Relaxed structures from a DFT study of interstitial B at the Si core of the basal 30° Shockley partial in SiC (P63mc)

They can include metastable forms and reference structures, such as a clean host or a free molecule. Learned potentials proposed many of the starting structures, and made any amorphous part.

The defect in the perfect supercell (BC448Si448, net moment 0.9 μB), relaxed in r2SCAN:
897
Lattice="18.6574 -20.1532 -1.5388 18.6574 20.1532 1.5388 0 0 12.3107" pbc="T T T"
Si 17.728 -17.606 -0.062
C 17.762 -15.725 -0.024
Si 15.981 -15.107 -0.016
Si 21.315 -15.111 -0.013
C 15.988 -13.222 -0.009
C 21.319 -13.228 -0.004
Si 14.21 -12.593 -0.006
Si 19.542 -12.592 -0.009
Si 24.875 -12.598 -0.001
C 14.214 -10.7 -0.004
C 19.545 -10.7 -0.004
C 24.876 -10.704 -0.001
Si 10.661 -10.078 -0.002
Si 15.991 -10.075 -0.004
Si 21.323 -10.075 -0.003
Si 26.653 -10.078 0
C 10.662 -8.19 -0.001
C 15.992 -8.188 -0.003
C 21.322 -8.188 -0.003
C 26.652 -8.19 -0.001
Si 7.109 -7.561 0
Si 12.439 -7.559 -0.002
Si 17.769 -7.556 -0.003
Si 23.099 -7.557 -0.002
Si 28.429 -7.559 0
C 7.109 -5.666 0.001
C 12.439 -5.664 -0.002
C 17.769 -5.663 -0.003
C 23.099 -5.663 -0.002
C 28.429 -5.664 -0.001
Si 5.334 -5.045 0.001
Si 10.664 -5.041 0
Si 15.992 -5.039 -0.002
Si 21.322 -5.038 -0.003
Si 26.652 -5.04 -0.002
Si 31.981 -5.04 0
C 5.336 -3.155 0.004
C 10.664 -3.152 0.001
C 15.993 -3.15 -0.001
C 21.323 -3.15 -0.002
C 26.652 -3.151 -0.002
C 31.982 -3.15 0
Si 3.565 -2.534 -0.005
Si 8.889 -2.522 0.003
Si 14.217 -2.519 0
Si 19.546 -2.519 -0.002
Si 24.875 -2.519 -0.002
Si 30.203 -2.52 -0.001
C 3.568 -0.637 -0.015
C 8.889 -0.628 0.004
C 14.217 -0.625 0.001
C 19.546 -0.624 -0.001
C 24.875 -0.625 -0.001
C 30.203 -0.625 -0.002
C 35.521 -0.617 -0.009
Si 5.348 -0.007 0.002
Si 10.665 -0.002 0.003
Si 15.993 0 0
C 18.688 -18.29 1.426
C 15.102 -15.741 1.524
C 20.435 -15.722 1.541
Si 18.649 -15.111 1.521
C 13.326 -13.228 1.533
C 18.656 -13.228 1.53
C 23.984 -13.233 1.535
Si 16.877 -12.594 1.531
Si 22.211 -12.593 1.534
C 11.55 -10.702 1.537
C 16.88 -10.701 1.534
C 22.211 -10.701 1.536
Si 13.326 -10.078 1.536
Si 18.657 -10.075 1.535
Si 23.988 -10.077 1.537
C 7.998 -8.192 1.538
C 13.327 -8.19 1.537
C 18.657 -8.188 1.535
C 23.987 -8.19 1.537
C 29.318 -8.189 1.539
Si 9.775 -7.56 1.538
Si 15.104 -7.557 1.536
Si 20.434 -7.557 1.536
Si 25.764 -7.558 1.538
C 9.775 -5.666 1.538
C 15.104 -5.663 1.536
C 20.434 -5.663 1.536
C 25.764 -5.664 1.537
C 31.094 -5.663 1.539
Si 8 -5.045 1.54
Si 13.328 -5.04 1.537
Si 18.657 -5.038 1.536
Si 23.987 -5.039 1.536
Si 29.316 -5.04 1.538
C 8.002 -3.155 1.542
C 13.329 -3.151 1.539
C 18.658 -3.15 1.537
C 23.987 -3.151 1.537
C 29.317 -3.151 1.538
Si 6.228 -2.528 1.545
Si 11.553 -2.52 1.54
Si 16.881 -2.519 1.538
Si 22.211 -2.519 1.537
Si 27.54 -2.519 1.537
Si 32.867 -2.519 1.539
C 6.229 -0.631 1.545
C 11.553 -0.626 1.542
C 16.881 -0.624 1.539
C 22.211 -0.625 1.538
C 27.54 -0.625 1.537
C 32.87 -0.623 1.536
C 0.875 -0.504 1.516
Si 8.006 -0.005 1.544
Si 13.329 -0.001 1.54
Si 18.658 0 1.538
Si 23.987 -0.001 1.537
Si 29.316 -0.001 1.537
Si 34.639 0.006 1.527
C 2.557 1.865 1.514
C 7.993 1.884 1.544
C 13.327 1.888 1.54
C 18.657 1.888 1.538
C 23.987 1.888 1.537
C 29.316 1.888 1.535
C 34.632 1.89 1.516
Si 9.774 2.517 1.541
Si 15.104 2.519 1.539
Si 20.434 2.519 1.537
Si 25.763 2.518 1.536
Si 31.091 2.518 1.531
C 4.418 4.386 1.542
C 9.769 4.412 1.539
C 15.102 4.414 1.538
C 20.433 4.414 1.537
C 25.763 4.413 1.535
C 31.093 4.413 1.53
Si 7.993 5.036 1.54
Si 13.326 5.037 1.539
Si 18.656 5.038 1.538
Si 23.986 5.037 1.536
Si 29.315 5.037 1.533
C 7.994 6.924 1.539
C 13.326 6.926 1.539
C 18.657 6.927 1.539
C 23.987 6.926 1.537
C 29.317 6.926 1.535
Si 11.549 7.557 1.54
Si 16.88 7.558 1.539
Si 22.21 7.557 1.538
Si 27.54 7.556 1.536
C 11.55 9.451 1.54
C 16.881 9.453 1.541
C 22.211 9.452 1.54
C 27.542 9.45 1.538
Si 13.327 10.076 1.54
Si 18.657 10.077 1.541
Si 23.988 10.075 1.54
C 13.326 11.965 1.54
C 18.658 11.968 1.543
C 23.988 11.964 1.54
Si 15.102 12.595 1.54
Si 20.434 12.597 1.542
C 15.102 14.491 1.54
C 20.434 14.497 1.543
Si 16.875 17.642 1.542
Si 2.804 -0.09 1.572
Si 4.427 2.49 1.564
Si 18.662 15.127 1.55
C 18.668 17.04 1.562
Si 20.507 -17.573 1.667
B 1.284 0.986 2.219
Si 17.795 -17.662 3.064
C 17.779 -15.766 3.051
Si 15.992 -15.124 3.062
Si 21.331 -15.097 3.09
C 15.996 -13.234 3.069
C 21.323 -13.219 3.076
Si 14.215 -12.599 3.072
Si 19.544 -12.593 3.071
Si 24.876 -12.598 3.076
C 14.217 -10.704 3.074
C 19.545 -10.701 3.073
C 24.876 -10.703 3.076
Si 10.662 -10.079 3.076
Si 15.992 -10.077 3.074
Si 21.323 -10.076 3.075
Si 26.653 -10.078 3.077
C 10.662 -8.191 3.077
C 15.992 -8.189 3.075
C 21.322 -8.188 3.075
C 26.652 -8.19 3.077
Si 7.111 -7.563 3.078
Si 12.439 -7.559 3.076
Si 17.769 -7.557 3.074
Si 23.099 -7.558 3.076
Si 28.429 -7.559 3.077
C 7.113 -5.671 3.079
C 12.44 -5.664 3.076
C 17.769 -5.663 3.075
C 23.099 -5.663 3.075
C 28.429 -5.664 3.077
Si 5.34 -5.052 3.082
Si 10.664 -5.041 3.077
Si 15.992 -5.039 3.075
Si 21.322 -5.039 3.075
Si 26.652 -5.039 3.076
Si 31.981 -5.04 3.078
C 5.347 -3.168 3.085
C 10.665 -3.153 3.079
C 15.993 -3.15 3.076
C 21.322 -3.15 3.076
C 26.652 -3.151 3.076
C 31.983 -3.15 3.078
Si 3.581 -2.548 3.101
Si 8.89 -2.522 3.081
Si 14.217 -2.519 3.078
Si 19.546 -2.519 3.076
Si 24.875 -2.519 3.076
Si 30.204 -2.52 3.077
C 3.613 -0.666 3.109
C 8.89 -0.628 3.083
C 14.217 -0.625 3.079
C 19.546 -0.624 3.077
C 24.875 -0.625 3.076
C 30.206 -0.625 3.076
C 35.515 -0.636 3.077
Si 5.367 -0.013 3.099
Si 10.666 -0.002 3.081
Si 15.993 0 3.078
Si 21.322 0 3.076
Si 26.651 -0.001 3.076
Si 31.98 0 3.075
C 5.326 1.877 3.096
C 10.662 1.887 3.079
C 15.992 1.888 3.077
C 21.322 1.888 3.076
C 26.651 1.888 3.075
C 31.984 1.888 3.071
Si 7.111 2.518 3.083
Si 12.439 2.519 3.078
Si 17.769 2.519 3.077
Si 23.098 2.519 3.075
Si 28.427 2.519 3.073
Si 33.757 2.521 3.062
C 7.102 4.41 3.078
C 12.437 4.413 3.077
C 17.768 4.414 3.076
C 23.098 4.414 3.075
C 28.428 4.413 3.072
Si 5.327 5.033 3.079
Si 10.66 5.037 3.078
Si 15.991 5.038 3.077
Si 21.321 5.037 3.076
Si 26.651 5.037 3.073
Si 31.98 5.037 3.068
C 10.66 6.925 3.078
C 15.991 6.927 3.078
C 21.322 6.926 3.077
C 26.652 6.925 3.075
Si 8.884 7.557 3.078
Si 14.215 7.558 3.078
Si 19.545 7.557 3.078
Si 24.875 7.556 3.076
Si 30.205 7.557 3.074
C 8.884 9.451 3.078
C 14.216 9.453 3.079
C 19.546 9.453 3.079
C 24.877 9.451 3.078
Si 10.661 10.075 3.078
Si 15.992 10.076 3.079
Si 21.323 10.075 3.079
Si 26.654 10.073 3.077
C 15.993 11.967 3.079
C 21.323 11.966 3.08
Si 12.437 12.595 3.078
Si 17.769 12.598 3.08
Si 23.1 12.594 3.079
C 17.769 14.498 3.082
C 23.099 14.492 3.08
Si 15.988 15.112 3.078
Si 21.322 15.114 3.082
C 15.99 17.004 3.078
C 21.329 17.02 3.089
Si 19.561 17.654 3.106
C 18.673 -18.274 4.607
Si 20.447 -17.624 4.65
C 15.105 -15.742 4.601
C 20.434 -15.734 4.617
Si 18.658 -15.118 4.603
C 13.327 -13.229 4.61
C 18.655 -13.23 4.606
C 23.988 -13.226 4.617
Si 16.879 -12.596 4.609
Si 22.214 -12.59 4.617
C 11.55 -10.703 4.614
C 16.88 -10.702 4.612
C 22.212 -10.699 4.615
Si 13.327 -10.078 4.613
Si 18.656 -10.075 4.612
Si 23.989 -10.076 4.615
C 7.997 -8.192 4.617
C 13.327 -8.19 4.614
C 18.657 -8.188 4.613
C 23.988 -8.189 4.615
C 29.318 -8.189 4.617
Si 9.775 -7.56 4.616
Si 15.104 -7.557 4.613
Si 20.434 -7.557 4.614
Si 25.765 -7.558 4.615
C 9.776 -5.666 4.616
C 15.104 -5.663 4.614
C 20.434 -5.663 4.614
C 25.764 -5.663 4.615
C 31.094 -5.663 4.616
Si 8 -5.044 4.618
Si 13.328 -5.04 4.615
Si 18.657 -5.038 4.614
Si 23.987 -5.039 4.614
Si 29.317 -5.04 4.615
C 8.003 -3.155 4.621
C 13.329 -3.151 4.616
C 18.658 -3.15 4.614
C 23.987 -3.151 4.614
C 29.317 -3.151 4.615
Si 6.231 -2.526 4.626
Si 11.553 -2.52 4.618
Si 16.881 -2.519 4.615
Si 22.211 -2.519 4.614
Si 27.54 -2.519 4.615
Si 32.868 -2.522 4.618
C 6.238 -0.631 4.633
C 11.553 -0.625 4.62
C 16.881 -0.624 4.616
C 22.211 -0.625 4.615
C 27.541 -0.625 4.615
C 32.869 -0.626 4.616
Si 2.641 0.022 4.57
Si 8.01 -0.003 4.627
Si 13.33 -0.001 4.618
Si 18.658 0 4.616
Si 23.987 -0.001 4.615
Si 29.317 -0.001 4.614
Si 34.639 -0.006 4.625
C 8 1.886 4.622
C 13.327 1.888 4.617
C 18.657 1.888 4.615
C 23.986 1.888 4.614
C 29.318 1.888 4.612
C 34.671 1.88 4.591
Si 9.777 2.517 4.619
Si 15.104 2.519 4.616
Si 20.433 2.519 4.615
Si 25.763 2.518 4.613
Si 31.094 2.518 4.608
C 4.445 4.418 4.621
C 9.771 4.412 4.617
C 15.102 4.414 4.616
C 20.433 4.414 4.614
C 25.763 4.413 4.612
C 31.093 4.412 4.607
Si 7.995 5.036 4.618
Si 13.326 5.037 4.616
Si 18.656 5.037 4.615
Si 23.986 5.037 4.613
Si 29.316 5.037 4.61
C 7.995 6.925 4.616
C 13.326 6.926 4.617
C 18.656 6.927 4.616
C 23.987 6.926 4.615
C 29.318 6.925 4.612
Si 11.549 7.557 4.617
Si 16.88 7.557 4.617
Si 22.21 7.557 4.616
Si 27.541 7.556 4.614
C 11.55 9.451 4.617
C 16.881 9.453 4.618
C 22.211 9.452 4.617
C 27.542 9.45 4.616
Si 13.326 10.075 4.618
Si 18.657 10.076 4.618
Si 23.988 10.074 4.617
C 13.326 11.965 4.617
C 18.657 11.966 4.619
C 23.989 11.963 4.617
Si 15.102 12.594 4.618
Si 20.434 12.594 4.619
C 15.102 14.491 4.617
C 20.434 14.493 4.62
Si 18.659 15.115 4.62
C 18.661 17.02 4.628
Si 16.867 17.62 4.621
C 0.886 -0.665 4.677
C 2.706 1.908 4.68
Si 4.474 2.526 4.651
Si 18.614 20.064 4.746
Si 17.765 -17.632 6.139
C 17.765 -15.739 6.137
Si 15.988 -15.113 6.141
C 15.99 -13.226 6.147
Si 14.213 -12.595 6.149
Si 19.545 -12.594 6.147
C 19.546 -10.701 6.15
C 3.548 -0.617 6.141
C 31.989 1.887 6.144
Si 28.427 2.519 6.15
Si 33.766 2.519 6.139
C 28.428 4.413 6.149
Si 31.982 5.036 6.144
Si 21.324 -15.109 6.156
C 21.323 -13.223 6.152
Si 24.878 -12.595 6.156
C 14.215 -10.701 6.152
C 24.877 -10.701 6.155
Si 10.661 -10.078 6.153
Si 15.991 -10.076 6.151
Si 21.323 -10.075 6.153
Si 26.654 -10.078 6.156
C 10.662 -8.19 6.154
C 15.992 -8.188 6.152
C 21.322 -8.188 6.153
C 26.653 -8.189 6.155
Si 7.109 -7.56 6.156
Si 12.439 -7.559 6.153
Si 17.769 -7.556 6.152
Si 23.099 -7.558 6.154
Si 28.43 -7.559 6.155
C 7.109 -5.665 6.156
C 12.44 -5.664 6.154
C 17.769 -5.663 6.152
C 23.099 -5.663 6.153
C 28.429 -5.664 6.154
Si 5.333 -5.041 6.158
Si 10.664 -5.041 6.155
Si 15.992 -5.038 6.153
Si 21.322 -5.039 6.153
Si 26.652 -5.039 6.154
Si 31.982 -5.041 6.156
C 5.333 -3.152 6.16
C 10.665 -3.152 6.157
C 15.993 -3.15 6.154
C 21.322 -3.15 6.153
C 26.652 -3.151 6.154
C 31.982 -3.152 6.156
Si 3.558 -2.511 6.161
Si 8.89 -2.521 6.16
Si 14.217 -2.519 6.155
Si 19.546 -2.519 6.154
Si 24.875 -2.519 6.153
Si 30.204 -2.52 6.155
C 8.893 -0.627 6.164
C 14.217 -0.625 6.157
C 19.546 -0.624 6.154
C 24.875 -0.625 6.154
C 30.205 -0.625 6.154
C 35.536 -0.629 6.159
Si 5.329 -0.004 6.162
Si 10.667 -0.001 6.16
Si 15.993 0 6.155
Si 21.322 0 6.154
Si 26.651 -0.001 6.153
Si 31.979 -0.001 6.154
C 5.349 1.885 6.174
C 10.664 1.888 6.159
C 15.992 1.888 6.155
C 21.322 1.888 6.154
C 26.651 1.888 6.152
Si 7.119 2.518 6.165
Si 12.44 2.519 6.157
Si 17.768 2.519 6.154
Si 23.098 2.519 6.153
C 7.109 4.413 6.158
C 12.437 4.414 6.155
C 17.768 4.414 6.154
C 23.098 4.414 6.152
Si 5.336 5.041 6.161
Si 10.661 5.037 6.156
Si 15.991 5.037 6.155
Si 21.321 5.037 6.153
Si 26.651 5.037 6.151
C 10.66 6.925 6.156
C 15.991 6.927 6.156
C 21.322 6.926 6.154
C 26.652 6.925 6.152
Si 8.884 7.557 6.156
Si 14.214 7.557 6.156
Si 19.545 7.557 6.155
Si 24.875 7.556 6.154
Si 30.206 7.556 6.151
C 8.884 9.451 6.156
C 14.215 9.452 6.157
C 19.546 9.453 6.157
C 24.877 9.451 6.156
Si 10.661 10.075 6.156
Si 15.992 10.075 6.157
Si 21.323 10.074 6.157
Si 26.654 10.073 6.155
C 15.992 11.965 6.157
C 21.323 11.964 6.157
Si 12.437 12.594 6.156
Si 17.769 12.594 6.157
Si 23.101 12.591 6.158
C 17.769 14.493 6.158
C 23.102 14.485 6.158
Si 15.989 15.109 6.159
Si 21.326 15.103 6.163
C 15.99 16.999 6.16
C 21.328 16.992 6.166
Si 19.551 17.606 6.189
Si 18.653 -20.148 7.689
C 18.651 -18.261 7.674
Si 20.427 -17.631 7.684
C 15.097 -15.737 7.678
C 20.429 -15.737 7.687
Si 18.652 -15.109 7.677
C 13.324 -13.226 7.687
C 18.655 -13.223 7.684
C 23.986 -13.228 7.694
Si 16.877 -12.592 7.686
Si 22.212 -12.591 7.691
C 11.549 -10.702 7.692
C 16.88 -10.699 7.69
C 22.211 -10.699 7.692
Si 13.326 -10.076 7.691
Si 18.656 -10.074 7.689
Si 23.988 -10.076 7.694
C 7.997 -8.19 7.694
C 13.327 -8.189 7.692
C 18.657 -8.188 7.69
C 23.988 -8.189 7.693
C 29.318 -8.189 7.694
Si 9.774 -7.559 7.693
Si 15.104 -7.557 7.691
Si 20.434 -7.556 7.691
Si 25.765 -7.558 7.693
C 9.774 -5.664 7.694
C 15.104 -5.663 7.691
C 20.434 -5.662 7.691
C 25.764 -5.663 7.692
C 31.094 -5.664 7.694
Si 7.998 -5.041 7.695
Si 13.328 -5.039 7.692
Si 18.657 -5.038 7.691
Si 23.987 -5.039 7.692
Si 29.317 -5.04 7.693
C 7.999 -3.152 7.697
C 13.329 -3.151 7.694
C 18.658 -3.15 7.692
C 23.987 -3.151 7.692
C 29.317 -3.151 7.693
Si 6.223 -2.52 7.699
Si 11.553 -2.52 7.696
Si 16.881 -2.519 7.693
Si 22.211 -2.519 7.692
Si 27.54 -2.519 7.693
Si 32.869 -2.52 7.695
C 0.893 -0.629 7.707
C 6.222 -0.626 7.701
C 11.554 -0.625 7.698
C 16.881 -0.624 7.694
C 22.211 -0.625 7.693
C 27.54 -0.625 7.692
C 32.869 -0.625 7.693
Si 2.673 -0.003 7.689
Si 8.001 -0.002 7.7
Si 13.33 -0.001 7.696
Si 18.658 0 7.693
Si 23.987 -0.001 7.692
Si 29.315 -0.001 7.691
Si 34.644 -0.001 7.694
C 2.671 1.886 7.706
C 8.002 1.886 7.703
C 13.327 1.888 7.696
C 18.657 1.888 7.693
C 23.986 1.888 7.692
C 29.317 1.888 7.687
C 34.648 1.888 7.68
Si 4.449 2.517 7.704
Si 9.778 2.517 7.699
Si 15.104 2.519 7.694
Si 20.434 2.519 7.693
Si 25.763 2.518 7.69
Si 31.093 2.518 7.683
C 4.441 4.413 7.695
C 9.773 4.413 7.696
C 15.102 4.414 7.694
C 20.433 4.414 7.692
C 25.763 4.413 7.69
C 31.093 4.413 7.683
Si 7.997 5.037 7.697
Si 13.325 5.037 7.694
Si 18.656 5.038 7.693
Si 23.986 5.037 7.691
Si 29.315 5.037 7.687
C 7.996 6.926 7.695
C 13.325 6.926 7.695
C 18.656 6.927 7.694
C 23.987 6.926 7.692
C 29.317 6.925 7.689
Si 11.549 7.556 7.695
Si 16.88 7.557 7.695
Si 22.21 7.557 7.694
Si 27.54 7.556 7.691
C 11.549 9.451 7.695
C 16.88 9.452 7.696
C 22.211 9.451 7.696
C 27.542 9.45 7.694
Si 13.326 10.075 7.696
Si 18.657 10.075 7.696
Si 23.988 10.074 7.695
C 13.326 11.964 7.695
C 18.656 11.965 7.697
C 23.989 11.962 7.696
Si 15.102 12.593 7.697
Si 20.434 12.591 7.698
C 15.102 14.488 7.697
C 20.434 14.486 7.699
Si 18.655 15.102 7.705
C 18.654 16.986 7.712
Si 16.879 17.626 7.702
Si 18.654 20.142 7.725
Si 17.744 -17.62 9.192
C 17.757 -15.729 9.21
Si 15.981 -15.108 9.216
Si 21.319 -15.107 9.222
C 15.987 -13.222 9.224
C 21.321 -13.222 9.227
Si 14.21 -12.593 9.226
Si 19.543 -12.589 9.223
Si 24.875 -12.599 9.234
C 14.214 -10.7 9.229
C 19.546 -10.698 9.228
C 24.875 -10.704 9.234
Si 10.661 -10.078 9.231
Si 15.99 -10.074 9.228
Si 21.323 -10.075 9.23
Si 26.653 -10.079 9.234
C 10.662 -8.189 9.232
C 15.992 -8.187 9.229
C 21.322 -8.188 9.231
C 26.652 -8.19 9.232
Si 7.109 -7.56 9.233
Si 12.439 -7.558 9.231
Si 17.769 -7.556 9.229
Si 23.099 -7.557 9.231
Si 28.429 -7.559 9.233
C 7.108 -5.665 9.234
C 12.439 -5.663 9.231
C 17.769 -5.663 9.23
C 23.099 -5.663 9.23
C 28.429 -5.664 9.232
Si 5.333 -5.041 9.235
Si 10.663 -5.04 9.232
Si 15.992 -5.039 9.23
Si 21.322 -5.038 9.23
Si 26.652 -5.039 9.231
Si 31.982 -5.04 9.234
C 5.333 -3.152 9.237
C 10.664 -3.152 9.234
C 15.993 -3.15 9.232
C 21.323 -3.15 9.231
C 26.652 -3.151 9.231
C 31.983 -3.151 9.234
Si 3.558 -2.52 9.235
Si 8.888 -2.521 9.236
Si 14.217 -2.519 9.233
Si 19.546 -2.519 9.231
Si 24.875 -2.519 9.231
Si 30.204 -2.52 9.232
C 3.557 -0.625 9.236
C 8.888 -0.626 9.238
C 14.217 -0.625 9.235
C 19.546 -0.624 9.232
C 24.875 -0.625 9.231
C 30.202 -0.625 9.23
C 35.536 -0.623 9.232
Si 5.334 -0.002 9.237
Si 10.665 -0.001 9.237
Si 15.993 0 9.233
Si 21.322 0 9.232
Si 26.651 -0.001 9.231
Si 31.975 0 9.228
C 5.333 1.886 9.244
C 10.662 1.887 9.239
C 15.992 1.888 9.233
C 21.322 1.888 9.231
C 26.651 1.888 9.229
C 31.977 1.888 9.222
Si 7.109 2.518 9.24
Si 12.439 2.519 9.236
Si 17.769 2.519 9.232
Si 23.098 2.519 9.231
Si 28.426 2.519 9.226
Si 33.748 2.523 9.215
C 7.105 4.412 9.235
C 12.437 4.413 9.234
C 17.768 4.414 9.232
C 23.098 4.414 9.23
C 28.428 4.413 9.226
Si 5.33 5.037 9.234
Si 10.66 5.037 9.235
Si 15.991 5.037 9.232
Si 21.321 5.037 9.231
Si 26.651 5.037 9.228
Si 31.978 5.039 9.222
C 10.66 6.925 9.235
C 15.991 6.927 9.233
C 21.322 6.926 9.232
C 26.652 6.925 9.23
Si 8.884 7.557 9.235
Si 14.214 7.557 9.234
Si 19.545 7.557 9.233
Si 24.875 7.556 9.232
Si 30.204 7.558 9.228
C 8.884 9.451 9.234
C 14.215 9.451 9.235
C 19.545 9.453 9.235
C 24.877 9.451 9.234
Si 10.661 10.075 9.234
Si 15.991 10.075 9.235
Si 21.323 10.074 9.235
Si 26.654 10.074 9.233
C 15.991 11.963 9.236
C 21.323 11.963 9.236
Si 12.437 12.594 9.234
Si 17.767 12.592 9.238
Si 23.1 12.593 9.235
C 17.766 14.486 9.241
C 23.1 14.489 9.235
Si 15.989 15.11 9.237
Si 21.324 15.112 9.236
C 15.99 17 9.238
C 21.325 17.003 9.237
Si 19.548 17.629 9.245
C 18.628 -18.243 10.722
Si 20.402 -17.604 10.713
Si 18.644 -15.098 10.747
C 15.097 -15.736 10.757
C 20.419 -15.724 10.757
C 13.323 -13.226 10.765
C 18.652 -13.217 10.761
C 23.982 -13.236 10.774
Si 16.875 -12.589 10.762
Si 22.21 -12.594 10.768
C 11.549 -10.701 10.77
C 16.879 -10.697 10.767
C 22.21 -10.701 10.77
Si 13.325 -10.076 10.769
Si 18.656 -10.074 10.767
Si 23.988 -10.077 10.771
C 7.997 -8.19 10.772
C 13.327 -8.188 10.769
C 18.657 -8.188 10.768
C 23.987 -8.189 10.77
C 29.318 -8.189 10.772
Si 9.774 -7.559 10.771
Si 15.104 -7.557 10.769
Si 20.434 -7.556 10.769
Si 25.764 -7.558 10.771
C 9.774 -5.664 10.771
C 15.104 -5.663 10.769
C 20.434 -5.662 10.769
C 25.764 -5.664 10.77
C 31.094 -5.663 10.772
Si 7.998 -5.042 10.772
Si 13.328 -5.04 10.77
Si 18.657 -5.038 10.769
Si 23.987 -5.039 10.77
Si 29.316 -5.04 10.771
C 7.999 -3.153 10.775
C 13.328 -3.151 10.772
C 18.658 -3.15 10.77
C 23.987 -3.151 10.77
C 29.317 -3.151 10.771
Si 6.225 -2.523 10.774
Si 11.553 -2.52 10.773
Si 16.881 -2.519 10.771
Si 22.211 -2.519 10.77
Si 27.54 -2.52 10.77
Si 32.869 -2.518 10.772
C 0.891 -0.617 10.762
C 6.226 -0.628 10.776
C 11.553 -0.626 10.775
C 16.881 -0.624 10.772
C 22.211 -0.624 10.771
C 27.54 -0.625 10.77
C 32.864 -0.623 10.767
Si 2.664 0.004 10.764
Si 8.003 -0.003 10.776
Si 13.329 -0.001 10.773
Si 18.658 0 10.771
Si 23.987 -0.001 10.77
Si 29.315 -0.001 10.769
Si 34.634 0.006 10.76
C 2.659 1.889 10.758
C 7.99 1.886 10.782
C 13.328 1.888 10.773
C 18.657 1.888 10.771
C 23.987 1.888 10.769
C 29.313 1.888 10.766
C 34.633 1.894 10.751
Si 4.436 2.518 10.774
Si 9.772 2.517 10.777
Si 15.104 2.519 10.772
Si 20.434 2.519 10.77
Si 25.763 2.518 10.768
Si 31.088 2.519 10.761
C 4.434 4.411 10.771
C 9.769 4.412 10.774
C 15.102 4.414 10.771
C 20.433 4.414 10.77
C 25.763 4.413 10.767
C 31.091 4.414 10.761
Si 7.993 5.035 10.774
Si 13.326 5.037 10.772
Si 18.656 5.038 10.771
Si 23.986 5.037 10.769
Si 29.314 5.038 10.765
C 7.994 6.924 10.774
C 13.326 6.926 10.773
C 18.657 6.927 10.772
C 23.987 6.926 10.77
C 29.317 6.926 10.767
Si 11.549 7.557 10.773
Si 16.88 7.557 10.773
Si 22.21 7.557 10.771
Si 27.54 7.557 10.769
C 11.55 9.451 10.773
C 16.881 9.453 10.774
C 22.211 9.452 10.774
C 27.542 9.451 10.771
Si 13.326 10.075 10.773
Si 18.657 10.076 10.775
Si 23.988 10.075 10.773
C 13.326 11.964 10.773
C 18.657 11.966 10.777
C 23.988 11.964 10.773
Si 15.103 12.595 10.774
Si 20.434 12.594 10.774
C 15.103 14.49 10.775
C 20.434 14.49 10.774
Si 18.657 15.114 10.777
C 18.657 17.003 10.783
Si 16.879 17.635 10.775
Si 21.322 0 12.309
Si 26.651 -0.001 12.309
Si 31.976 0.001 12.306
Si 37.277 0.025 12.251
C 5.305 1.878 12.327
C 10.661 1.887 12.314
C 15.992 1.888 12.311
C 21.322 1.888 12.309
C 26.651 1.888 12.308
C 31.973 1.888 12.3
Si 7.098 2.517 12.321
Si 12.438 2.519 12.312
Si 17.769 2.519 12.31
Si 23.098 2.519 12.308
Si 28.426 2.519 12.306
Si 33.742 2.523 12.288
C 7.099 4.409 12.314
C 12.436 4.413 12.311
C 17.768 4.414 12.309
C 23.098 4.414 12.308
C 28.428 4.413 12.304
Si 5.322 5.027 12.311
Si 10.66 5.037 12.312
Si 15.991 5.038 12.31
Si 21.321 5.037 12.309
Si 26.651 5.037 12.306
Si 31.977 5.04 12.3
C 10.66 6.925 12.312
C 15.991 6.927 12.311
C 21.322 6.926 12.31
C 26.652 6.926 12.308
Si 8.884 7.556 12.312
Si 14.215 7.558 12.311
Si 19.545 7.557 12.311
Si 24.875 7.557 12.309
Si 30.204 7.558 12.306
C 8.884 9.451 12.311
C 14.216 9.453 12.312
C 19.546 9.453 12.313
C 24.877 9.452 12.311
Si 10.661 10.075 12.312
Si 15.993 10.077 12.313
Si 21.323 10.076 12.313
Si 26.654 10.074 12.31
C 15.993 11.967 12.313
C 21.323 11.966 12.314
Si 12.437 12.595 12.311
Si 17.77 12.6 12.316
Si 23.1 12.594 12.312
C 17.771 14.501 12.321
C 23.099 14.49 12.313
Si 15.99 15.116 12.314
Si 21.323 15.111 12.311
C 15.993 17.005 12.315
C 21.323 17.003 12.314
Si 19.549 17.642 12.314
